- SrV₂F₁₂ (P4̄m2): r2SCAN+rVV10 mh* along c 15 m₀
- TlThSe₂Cl (P2₁/m): r2SCAN+rVV10 hole effective mass along the a axis 0.41 m₀, hole effective mass along [010] 0.69 m₀
- Li₂CoRh₂O₆ (C2/m): r2SCAN+U hole effective mass mh* at 5° from [100] 2.7 m₀, hole effective mass along [010] 5.7 m₀, hole effective mass at 5° from the normal to the ab plane 15 m₀
- B₃N₃Cl₆ (R3): r2SCAN+rVV10 in-plane (ab) hole effective mass 2.2 m₀, mh* along c 3.6 m₀
- C28H28N2NiO2S4 (P-1): r2SCAN+rVV10 hole effective mass mh* at 3° from [100] 15 m₀
- Dy₂GeI₂ (P3̄m1): r2SCAN+rVV10 in-plane (ab) hole effective mass 0.62 m₀, mh* along c 8.6 m₀
- Ba₂Mg₂P₃ (C2/m): r2SCAN+rVV10 hole effective mass along [010] 0.42 m₀, effective mass of holes along c* 1.1 m₀, hole effective mass along the a axis 11 m₀
- ordered K₀.₅Li₀.₅SrCl₃ (R3): r2SCAN+rVV10 in-plane (ab) hole effective mass 18 m₀, mh* along c 9.3 m₀
- Na₂CaNpTe₄ (P2/m): r2SCAN+rVV10 hole effective mass along [010] 0.69 m₀, mh* at 11° from [101] 1.8 m₀, mh* at 10° from [101̄] 3.2 m₀
- Li₂FeScO₄ (Imma): r2SCAN+U hole effective mass along the a axis 0.61 m₀, hole effective mass along [010] 19 m₀
- KPd₂(PO₄)₃ (R3̄): r²SCAN in-plane (ab) hole effective mass 5.5 m₀, mh* along c 7.4 m₀
- Ba₂AlSbS₅ (Pnma): r2SCAN+rVV10 hole effective mass along [010] 0.90 m₀, hole effective mass along the a axis 2.6 m₀, mh* along c 16 m₀
- AlPNCl₅ (P1̄): r2SCAN+rVV10 mh* at 12° from [11̄0] 2.2 m₀, mh* at 18° from [011̄] 5.2 m₀, mh* at 13° from [101] 16 m₀
- NaCl·H₂O (Pmma): r2SCAN+rVV10 hole effective mass along the a axis 3.3 m₀, mh* along c 8.2 m₀, hole effective mass along [010] 17 m₀
- Ba2NBr (R3m): r2SCAN+rVV10 in-plane (ab) hole effective mass 4.0 m₀
- Rb₂Sn₃Cl₈ (C2/m): r2SCAN+rVV10 hole effective mass along [010] 2.5 m₀, hole effective mass at 9° from the normal to the ab plane 17 m₀
- AgAlP2S6 (Fdd2): r²SCAN mh* along c 1.6 m₀, hole effective mass along [010] 5.1 m₀, hole effective mass along the a axis 10 m₀
- SrCuF₄ (I4/mcm): r²SCAN in-plane (ab) hole effective mass 42 m₀
- Fr₂SeCl₄ (I4/mmm): r2SCAN+rVV10 in-plane (ab) hole effective mass 28 m₀
- Ca₂CoWO₆ (C2/m): r2SCAN+U hole effective mass at 21° from the normal to the ab plane 2.5 m₀, hole effective mass along [010] 4.1 m₀, mh* at 2° from [101̄] 21 m₀
- Cs₂PbZn₂Te₄ (C2/m): r2SCAN+rVV10 hole effective mass along [010] 0.41 m₀, hole effective mass at 2 degrees from the crystallographic c direction 1.0 m₀, hole eff. mass (2° from bc-plane normal) 12 m₀
- ZnTaO₃F (P1̄): r²SCAN mh* at 16° from [11̄1] 2.4 m₀, mh* at 18° from [110] 2.8 m₀, mh* at 14° from [11̄1̄] 5.0 m₀
- PbGd2I2 (P-3m1): r2SCAN+rVV10 in-plane (ab) hole effective mass 0.64 m₀, mh* along c 13 m₀
- C₁₀H₁₂Se₄ (P2₁/c): r2SCAN+rVV10 hole effective mass along [010] 2.9 m₀, hole effective mass at 7° from the normal to the ab plane 3.9 m₀, hole effective mass mh* at 7° from [100] 15 m₀